First-principles data

compound, space group, theory, net moment [μB/atom]
cubic Nb3Lu2Na3O12, "Ia-3d, no. 230", DFT-HSE06, 0.00